Calculated properties

Task: estimate the SevenNet-0 (machine-learned potential) result for Hf2VWNi2Si6 (Cm) (remark: doubtful: it relaxed to a cell whose proportions differ from the given one's by over 8%).
Answer: lowest zone-center optical phonon frequency (negative if imaginary) -61.87 1/cm

Q: What does HISS give for K₃Rb₃H₄Br₂ (C2)?
A: The lowest zone-center optical phonon frequency (negative if imaginary) is 13.33 1/cm.

Q: What does PET-OMat-S (machine-learned potential) give for ZrMoCrN₃ (zirconium molybdenum chromium nitride) (Imm2)?
A: The lowest zone-center optical phonon frequency (negative if imaginary) is -265.2 1/cm.

Q: What does MACE-MPA-0+D3(BJ) (machine-learned potential) give for P8TeSe11 (P1)?
A: The lowest zone-center optical phonon frequency (negative if imaginary) is 20.15 1/cm.

Q: What does PET-OMat-S (machine-learned potential) give for the W-Mn-Ru compound W₂MnRu₃ (P4/mmm) (remark: not the ground state)?
A: The lowest zone-center optical phonon frequency (negative if imaginary) is 78.77 1/cm.

Task: estimate the DFT-LDA result for CuHgTlTe3 (Cm).
Answer: lowest zone-center optical phonon frequency (negative if imaginary) 28.20 1/cm

Q: What does PET-OMat-S (machine-learned potential) give for the Co-Pt-Ni compound Co₂Pt₃Ni₃ (Pm)?
A: The lowest zone-center optical phonon frequency (negative if imaginary) is 94.98 1/cm.

Task: estimate the rVV10 result for C₄H₃IN₂ (Pnma).
Answer: lowest zone-center optical phonon frequency (negative if imaginary) 24.13 1/cm

Task: estimate the r²SCAN result for CrGa2 (P6/mmm).
Answer: lowest zone-center optical phonon frequency (negative if imaginary) 36.02 1/cm

Task: estimate the rVV10 result for GeSeTe (Immm).
Answer: lowest zone-center optical phonon frequency (negative if imaginary) 30.23 1/cm

Task: estimate the MACE-MPA-0 (machine-learned potential) result for the Sc-Mn-Sn compound ScMn₂Sn₂ (I4/mmm) (remark: not the ground state).
Answer: lowest zone-center optical phonon frequency (negative if imaginary) 29.40 1/cm

Task: estimate the PET-OMat-S (machine-learned potential) result for TiRhP (titanium rhodium phosphide) (Pnma).
Answer: lowest zone-center optical phonon frequency (negative if imaginary) 103.9 1/cm